1. TiCl₄ on clean InP(110), adsorbed as the whole molecule, 0.68 per square nanometre: RPA@PBEsol//r2SCAN+rVV10 (remark: not checked against measurements) adsorption energy, defined as E(adsorbate/surface) − E(surface) − E(free adsorbate) -1.14 eV
2. RhAl(110)/Pca2_1-Hf₀.₅Zr₀.₅O₂(001)/RhAl(110) heterostructure under short-circuit boundary conditions, 8 cation planes thick, ordered alloy, CsCl-type RhAl strained to fit the film, abrupt single-domain model, polarization counted from cubic fluorite, polarized from bottom to top, with one O moved from the film's outermost layer into the electrode at the bottom interface, one per 79 Å², neutral cell, planes counted from the interface that the polarization points away from: r2SCAN+rVV10 (remark: not checked against measurements; an electrode reconstructed) mean net Bader charge on the cations of cation layer 1 2.48 e, mean net Bader charge on the cations of cation layer 2 2.67 e, mean net Bader charge on the cations of cation layer 3 2.67 e, mean net Bader charge on the cations of cation layer 4 2.67 e, mean net Bader charge on the cations of cation layer 5 2.67 e, mean net Bader charge on the cations of cation layer 6 2.67 e
3. diamond cubic elemental silicon, hydrogen interstitial defect adjacent to substitutional palladium (Hᵢ–Pd_Si), charge 0, spin 1/2, about C1 symmetry, nucleus: Si with 1 H at 1.70 Å, 3 Si at 2.32 to 2.37 Å and 1 Pd at 2.44 Å, 4.04 Å from the atom with the most spin: r2SCAN on HSE06 geometries net spin within the atom's Voronoi cell 0.085 electrons
4. two-atom system of uncharged Ti and Pt in free space, pair energy minus the sum of the isolated-atom energies, lowest state found: scalar-relativistic CCSD(T) (remark: not checked against measurements) E_int at R = 0.35 Å 6436.1 eV, E_int at R = 0.4 Å 4403.1 eV, E_int at R = 0.45 Å 3090.9 eV, E_int at R = 0.5 Å 2230.6 eV, E_int at R = 0.6 Å 1234.5 eV, E_int at R = 0.7 Å 696.5 eV
5. IGZO (R3m), phosphorus-on-oxygen substitution (P_O), ordered model, (3 Ga + 1 Zn)-coordinated O site, charge +1, P relaxed off the site, no free-carrier scattering, 1e20 defects/cm³, 300 K, relaxation-time approximation: r2SCAN + T-matrix and Boltzmann transport (remark: this method missed its lab check on dopants that give free carriers; the defect's scattering is probably a little low; the real, disordered material conducts heat much less well) vibrational frequency below which modes carry 50% of the phonon heat flux 1.3 THz, phonon MFP at 50% thermal conductivity accumulation 270 nm
6. dissociative electron capture by gaseous BH(OH)₂ to give B(OH)₂⁻ and atomic hydrogen: CCSD(T)//ωB97X-D3(BJ) (remark: not checked against measurements) minimum energy thermochemically required for the reaction at 0 K 3.96 eV
7. YAG (yttrium aluminum garnet), phosphorus interstitial defect (Pᵢ): HSE06 hybrid DFT (remark: a lower state may be missing; the guest may have taken a host atom's site; the host's gap may be too narrow; this method missed its lab check) (3-/-) thermodynamic transition level above the valence band edge 5.54 eV, (3-/-) thermodynamic transition level below the conduction band edge 0.76 eV
8. interstitial oxygen near the interface between SiO₂ and Si(110), 2.0 Å into the Si from interface 1, bonded to 2 Si at charge 0, Fermi level at the VBM of Si, against O2 molecules: HISS (remark: one site in one model; not checked against measurements) E^f (q = 0) -3.50 eV
9. unsupported 10-cation-layer Hf₀.₅Zr₀.₅O₂ (112) slab cleaved from the tetragonal P42/nmc phase, Miller indices referred to a 3.6 × 3.6 × 5.2 Å cell, alternating Hf and Zr planes, clean surface: r2SCAN+rVV10 (remark: the same calculation in HSE06 missed its lab check; it may have no barrier to the lower form; only metastable; the k-mesh can miss a band edge) bulk-referenced ionization potential (average of the two surfaces) 7.21 eV
10. hexagonal wurtzite AlN(0001) slab between the Ti-terminated (111) surfaces of two TiN electrodes shorted together, film: 6 cation layers, single domain, electrodes: cubic (B1) TiN strained to film, interfaces: abrupt: LDA on r2SCAN+rVV10 geometries (remark: not checked against measurements; the film is so thin that its interfaces distort its middle; sensitive to spin) out-of-plane internal field E_int in the film (positive if parallel to the polarization) 1.7 MV/cm
11. Ga_Hf defect near the interface between amorphous HfO₂ and the amorphous InGaZn₄O₇ beneath it, interface 1, depth 0.7 Å into a-HfO₂, 5 oxygen neighbors: TASK (remark: one site in one model; one charge is only metastable; the glass itself may hold the carrier; the same calculation in HSE06 missed its lab check) ε(0/-1) − E_VBM, a-InGaZn₄O₇ -0.02 eV
12. InAl₇N₈ (indium aluminum nitride) (Cm), chlorine interstitial defect (Clᵢ), ordered alloy, elemental reference states for all atomic chemical potentials: r2SCAN with HSE06 band edges (remark: a lower state may be missing; not converged with the cell's size; not checked against measurements) formation energy (EF = Eg/2) 5.09 eV, stable charge state q at midgap EF 1 e